{"compound": "intermetallic PdPtInPb (010) surface", "space_group": "Cmcm, orthorhombic", "method": "r²SCAN", "work function [eV]": 3.9}
{"compound": "scandium indium selenide (ScInSe2)", "space_group": "R-3m, rhombohedral", "method": "r2SCAN+rVV10", "volume [Å³/atom]": 27}
{"compound": "scandium cobalt silicide (Sc3CoSi2)", "space_group": "Pnma, orthorhombic", "method": "r²SCAN", "volume [Å³/atom]": 18}
{"compound": "Nb31CrGe15B", "space_group": "Cm, monoclinic", "method": "r²SCAN", "bulk modulus [GPa]": 190}